Hf2TiN3 (I4/mmm), (110) surface by r²SCAN -> work function Φ 2.22 eV
GeMo4S8 (F-43m) by r²SCAN+rVV10 -> magnetic moment per atom 0.00 μB/atom
Co2MnGa intermetallic (P4/mmm) by r²SCAN -> volume per atom 11.5 Å^3/atom
CsPrHgSe3 (cesium praseodymium mercury selenide) (Cmcm) by HSE (remark: 4f levels left out) -> calculated minimum direct band gap 2.26 eV, calculated E_gap with SO coupling 2.14 eV
Ag2BInSe4 (I-4) by r²SCAN+rVV10 -> volume per atom 23.1 Å^3/atom
Sc2PtSi (scandium platinum silicide) (Fm-3m), (111) facet by r²SCAN (remark: perhaps lowered by a distortion) -> surface energy γ 1.03 J m-2
Sc2HfS4 (Cmmm) by r²SCAN -> magnetic moment per atom 0.00 μB/atom
GeS3Sc6 (P21/m) by r²SCAN -> bulk modulus K 85 GPa